First-principles data

Compound & Space group & Case & Theory & Remark & Energy ħω_pl of the lowest plasma resonance (highest-conductivity or mean polarisation) [eV] \\
\hline
Ca2Te2O7 & Fd-3m, cubic & - & r2SCAN, for the best-conducting or the mean polarisation & - & 1.68 \\
ScCu3Al2 & P6_3/mmc, hexagonal & - & r2SCAN, for the best-conducting or the mean polarisation & above a zero of ε1 at 2.34 eV that is too damped to count & 14.90 \\
Sc5O6 & C2/m, monoclinic & - & r2SCAN, for the best-conducting or the mean polarisation & - & 2.93 \\
Y6FeSb2 & P-62m, hexagonal & wavelength: 555, thickness: 10 & r2SCAN, for the best-conducting or the mean polarisation & above a zero of ε1 at 0.35 eV that is too damped to count & 13.88 \\
La6Mg2P3S4 & R-3m & - & r2SCAN+rVV10, for the best-conducting or the mean polarisation & - & 1.84 \\
Li12Mg5Al12 & I-43m, cubic & - & r2SCAN, for the best-conducting or the mean polarisation & above a zero of ε1 at 1.16 eV that is too damped to count & 12.61 \\
CaHfZrN3 & P-3m1, trigonal & - & r2SCAN, for the best-conducting or the mean polarisation & - & 1.91 \\
CaTi3N4 & R-3m, rhombohedral & wavelength: 555, thickness: 200 & PBEsol, for the best-conducting or the mean polarisation & above a zero of ε1 at 1.78 eV that is too damped to count & 12.54 \\